DFT results

electron-induced dipolar dissociation of gaseous CFClBr2 into Br⁻ and CFClBr⁺ by ωB97M-V//ωB97X-D3(BJ) (remark: not checked against measurements) → thermochemical threshold at 0 K 7.26 eV